First-principles data

formula & space group & method & enthalpy of formation [eV/atom] \\
\hline
cubic NbMoF$_6$ & Fm$\bar{3}$m, No. 225 & r2SCAN+U & -2.86 \\
monoclinic TiVBr$_4$ & P2/m, No. 10 & r2SCAN+U+rVV10 & -1.34 \\
LiRaPt & P63/mmc & r²SCAN & -0.55 \\
NaEuPO4 & P-3m1 & r²SCAN & -2.77 \\